Calculated properties

Crystal, System, Functional, Remark, Result
low-cristobalite SiO2(101) carrying 4.9 single silanol (≡Si–OH) sites per nm², "etch step (*O)2HfF2 + HCl(g) → (*O)HfClF2···*OH (HCl adding across the Hf-O back bond; once the site has reacted with 1 HF; Hf in place of the reacting Si atom; the site also has a dative bond to *OH), computational cell spanning 1.63 nm² in the surface plane", transition-state theory on HSE06-D3(BJ)//r2SCAN+rVV10, r2SCAN+rVV10 missed its lab check on barriers, "log10 of the rate of crossing the barrier in s⁻¹ (from the gas at 1 Torr, per free site, 250 °C) 4.3; log10 of the rate of crossing the barrier in s⁻¹ (from the gas at 1 Torr, per free site, 600 °C) 3.7; log10 of the rate constant of crossing the barrier in s⁻¹ (from the adsorbed state, 25 °C) 10.0; log10 of the rate constant of crossing the barrier in s⁻¹ (from the adsorbed state, 250 °C) 11.0; log10 of the rate constant of crossing the barrier in s⁻¹ (from the adsorbed state, 600 °C) 11.6"
"hydrogen-passivated (2×1) reconstruction of the silicon (001) surface, outside the reaction site", "reaction SiH2Cl2(g) → SiH2Cl* + Cl* (dissociative adsorption) at neighbouring atoms of two dimers in one row (bare Ge and bare Ge), cell cross-section 2.36 nm² parallel to the surface", transition-state theory on rev-vdW-DF2//r2SCAN+rVV10, r2SCAN+rVV10 missed its lab check on barriers; a barrierless path may exist, "log10 of the rate of crossing the barrier in s⁻¹ (from the gas at 1 Torr, per free site, 400 °C) 3.1; log10 of the rate of crossing the barrier in s⁻¹ (from the gas at 1 Torr, per free site, 600 °C) 2.8; log10 of the rate of crossing the barrier in s⁻¹ (from the gas at 1 Torr, per free site, 800 °C) 2.6; log10 of the rate of crossing the barrier in s⁻¹ (from the gas at 1 Torr, per free site, 1000 °C) 2.5; log10 of the rate constant of crossing the barrier in s⁻¹ (from the adsorbed state, 400 °C) 9.9; log10 of the rate constant of crossing the barrier in s⁻¹ (from the adsorbed state, 600 °C) 10.4"
clean (111) surface of aluminum, "etch step HBr(g) → Br (on 1 Al) + H (on 3 Al) (HBr breaking its H-Br bond), simulation cell with a 1.10 nm² cross-section parallel to the surface", transition-state theory on RPBE//r2SCAN+rVV10, not checked against measurements, "log10 of the rate of crossing the barrier in s⁻¹ (from the gas at 1 Torr, per free site, 600 °C) 2.5"
2×1-reconstructed clean Ge(001), "reaction SiH3CH3(g) → SiH2CH3* + H* (dissociative adsorption) at the two atoms of one dimer (bare Ge and bare Ge), cell cross-section 2.56 nm² parallel to the surface", transition-state theory on HSE06-D3(BJ)//r2SCAN+rVV10, r2SCAN+rVV10 missed its lab check on barriers, "log10 of the rate of crossing the barrier in s⁻¹ (from the gas at 1 Torr, per free site, 300 °C) 0.9; log10 of the rate of crossing the barrier in s⁻¹ (from the gas at 1 Torr, per free site, 400 °C) 1.1; log10 of the rate of crossing the barrier in s⁻¹ (from the gas at 1 Torr, per free site, 500 °C) 1.2; log10 of the rate constant of crossing the barrier in s⁻¹ (from the adsorbed state, 300 °C) 6.2; log10 of the rate constant of crossing the barrier in s⁻¹ (from the adsorbed state, 400 °C) 7.1; log10 of the rate constant of crossing the barrier in s⁻¹ (from the adsorbed state, 500 °C) 7.8"
β-ZrF4(-111) slab, "ligand transfer F* + BCl3 → Cl* + BFCl2, which hands Cl to a top Zr atom (originally bonded to 6 F), simulation cell with a 1.80 nm² cross-section parallel to the surface", transition-state theory on rev-vdW-DF2//r2SCAN+rVV10, r2SCAN+rVV10 missed its lab check on barriers, "log10 of the rate of crossing the barrier in s⁻¹ (from the gas at 1 Torr, per free site, 150 °C) -0.6; log10 of the rate of crossing the barrier in s⁻¹ (from the gas at 1 Torr, per free site, 250 °C) -0.2; log10 of the rate of crossing the barrier in s⁻¹ (from the gas at 1 Torr, per free site, 350 °C) 0.0; log10 of the rate constant of crossing the barrier in s⁻¹ (from the adsorbed state, 150 °C) 6.3; log10 of the rate constant of crossing the barrier in s⁻¹ (from the adsorbed state, 250 °C) 7.3; log10 of the rate constant of crossing the barrier in s⁻¹ (from the adsorbed state, 350 °C) 8.0"
clean GaAs(001)-β2(2×4), "reaction Ga(CH3)3(g) → Ga(CH3)2* + CH3* (dissociative adsorption) at the two atoms of one dimer (bare As and bare As), topmost dimer, cell area 2.55 nm²", transition-state theory on rev-vdW-DF2//r2SCAN+rVV10, r2SCAN+rVV10 missed its lab check on barriers; a barrierless path may exist, "log10 of the rate of crossing the barrier in s⁻¹ (from the gas at 1 Torr, per free site, 400 °C) -5.4; log10 of the rate of crossing the barrier in s⁻¹ (from the gas at 1 Torr, per free site, 550 °C) -4.2; log10 of the rate of crossing the barrier in s⁻¹ (from the gas at 1 Torr, per free site, 700 °C) -3.3; log10 of the rate constant of crossing the barrier in s⁻¹ (from the adsorbed state, 400 °C) 3.1; log10 of the rate constant of crossing the barrier in s⁻¹ (from the adsorbed state, 550 °C) 4.9; log10 of the rate constant of crossing the barrier in s⁻¹ (from the adsorbed state, 700 °C) 6.1"
"Si(100)-(2×1), with one H on each dimer atom", "etch step (*Si)2(*SiH)Si(OCH3) + H2O(g) → (*Si)2Si(OCH3)(OH) + *SiH2 (H2O breaking the Si-Si dimer bond), 1.18 nm² cell", transition-state theory on HSE06-D3(BJ)//r2SCAN+rVV10 with a ωB97M-V cluster correction, r2SCAN+rVV10 missed its lab check on barriers, "log10 of the rate of crossing the barrier in s⁻¹ (from the gas at 1 Torr, per free site, 25 °C) -16.2; log10 of the rate of crossing the barrier in s⁻¹ (from the gas at 1 Torr, per free site, 250 °C) -8.2; log10 of the rate of crossing the barrier in s⁻¹ (from the gas at 1 Torr, per free site, 600 °C) -3.8; log10 of the rate constant of crossing the barrier in s⁻¹ (from the adsorbed state, 25 °C) -10.8; log10 of the rate constant of crossing the barrier in s⁻¹ (from the adsorbed state, 250 °C) -1.0; log10 of the rate constant of crossing the barrier in s⁻¹ (from the adsorbed state, 600 °C) 4.2"
β-Si3N4(0001) with a NH2 coverage of 6.0 nm⁻² and a NH coverage of 6.0 nm⁻², "etch step (*N)2(*NH)SiF + CH2F2(g) → (*N)2SiF2 + *NH(CH2F) (CH2F2 breaking the Si-N back bond (to *NH)), simulation cell with a 1.50 nm² cross-section parallel to the surface", transition-state theory on HSE06-D3(BJ)//r2SCAN+rVV10, r2SCAN+rVV10 missed its lab check on barriers, "log10 of the rate of crossing the barrier in s⁻¹ (from the gas at 1 Torr, per free site, 25 °C) -67.4; log10 of the rate of crossing the barrier in s⁻¹ (from the gas at 1 Torr, per free site, 250 °C) -38.3; log10 of the rate of crossing the barrier in s⁻¹ (from the gas at 1 Torr, per free site, 600 °C) -22.6; log10 of the rate constant of crossing the barrier in s⁻¹ (from the adsorbed state, 25 °C) -60.8; log10 of the rate constant of crossing the barrier in s⁻¹ (from the adsorbed state, 250 °C) -30.3"
clean α-Al2O3(0001) surface, "etch step PF3(g) → F (on 1 Al) + PF2 (on 1 Al and 1 O) (PF3 breaking its P-F bond), computational cell spanning 1.37 nm² in the surface plane", transition-state theory on HSE06-D3(BJ)//r2SCAN+rVV10, not checked against measurements, "log10 of the rate of crossing the barrier in s⁻¹ (from the gas at 1 Torr, per free site, 250 °C) 3.5; log10 of the rate of crossing the barrier in s⁻¹ (from the gas at 1 Torr, per free site, 600 °C) 2.5; log10 of the rate constant of crossing the barrier in s⁻¹ (from the adsorbed state, 25 °C) 4.8; log10 of the rate constant of crossing the barrier in s⁻¹ (from the adsorbed state, 250 °C) 7.8; log10 of the rate constant of crossing the barrier in s⁻¹ (from the adsorbed state, 600 °C) 9.4"
"OH- and H-covered (10-10) face of GaN (one OH on each topmost gallium, one H on each topmost nitrogen)", "etch step *Ga + *OH + HCl(g) → *Ga-Cl + H2O(g) (HCl turning OH into H2O), computational cell spanning 0.99 nm² in the surface plane", transition-state theory on rev-vdW-DF2//r2SCAN+rVV10, not checked against measurements; a higher saddle may lie on the way; the products lie above the transition state; the saddle covers only a later part of the step, "log10 of the rate of crossing the barrier in s⁻¹ (from the gas at 1 Torr, per free site, 600 °C) 4.5; log10 of the rate constant of crossing the barrier in s⁻¹ (from the start of the path, 25 °C) 8.1; log10 of the rate constant of crossing the barrier in s⁻¹ (from the start of the path, 250 °C) 10.1; log10 of the rate constant of crossing the barrier in s⁻¹ (from the start of the path, 600 °C) 11.2"
"stepped (000-1) surface of 4H-SiC (bilayer step height), all other surface sites capped by H", "reaction SiH3CH3(g) → SiH2CH3* + H* (dissociative adsorption) at two neighbouring atoms of a step's edge (bare Si and bare Si), cell cross-section 2.62 nm² parallel to the surface", transition-state theory on r2SCAN+rVV10, this method missed its lab check on barriers; a barrierless path may exist; a spin crossing wasn't calculated; a structure isn't fully relaxed; its electronic state is in doubt, "log10 of the rate of crossing the barrier in s⁻¹ (from the gas at 1 Torr, per free site, 1100 °C) 3.0; log10 of the rate of crossing the barrier in s⁻¹ (from the gas at 1 Torr, per free site, 1350 °C) 3.0; log10 of the rate of crossing the barrier in s⁻¹ (from the gas at 1 Torr, per free site, 1600 °C) 3.1"